[r2SCAN] Co solute at the (10-12)[1-210] symmetrical tilt grain boundary in hcp Ru, energetically preferred site, 0.69 nm² of boundary area per solute atom: distance from the Co solute to the nearest Ru atom = 2.50 Å, net Bader charge of the Co solute = 0.17 e, Hirshfeld spin moment of the Co solute = 1.54 μ_B, Co solute Voronoi volume = 12.5 Å^3
[r2SCAN] Ru-site Co at the [1-10] symmetric tilt Σ3 (111) grain boundary in CsCl-type RuAl, energetically preferred site, 0.62 nm² of boundary area per solute atom: distance from the Co solute to the nearest Ru atom = 2.31 Å, distance from the Co solute to the nearest Al atom = 2.51 Å, net Bader charge of the Co solute = -1.27 e, Hirshfeld spin moment of the Co solute = 1.11 μ_B, Co solute Voronoi volume = 12.8 Å^3